DFT results

| Crystal | Symmetry | System | Functional | Remark | Result |
|---|---|---|---|---|---|
| anatase titanium dioxide | I4_1/amd, #141 | chromium substituting for titanium (Cr_Ti), charge +1, spin 1/2, about Cs symmetry, nucleus: Cr with 6 O at 1.63 to 2.07 Å, part of the defect and with the most spin | r2SCAN on HSE06 geometries | not checked against measurements | ⁵³Cr quadrupole coupling constant -10.2 MHz |
| c-silicon | - | pair made of zinc at a substitutional site and chromium at an interstitial site (Zn_Si–Cr_i), charge 0, spin 2, about Cs symmetry, nucleus: Cr with 1 Zn at 2.45 Å and 9 Si at 2.54 to 2.84 Å, part of the defect and with the most spin | HSE06 hybrid DFT | not checked against measurements | ⁵³Cr quadrupole coupling constant 15.3 MHz; electric field gradient asymmetry parameter 0.65 |
| tetragonal rutile tin dioxide | - | chromium substituting for tin (Cr_Sn), charge +2, spin 1, about C2v symmetry, nucleus: Cr with 6 O at 1.67 to 2.26 Å, part of the defect and with the most spin | DD-PBE0 on HSE06 geometries | not checked against measurements | ⁵³Cr quadrupole coupling constant -44.6 MHz |